DFT results

- ScInGa2O6 [P-3m1], (10-10)-oriented surface, 11.5 Å thick layer: DFT (PBE) electron affinity χ 4.57 eV
- InAlO3 [R3]: DFT (PBEsol) V/N 10.8 Å3/atom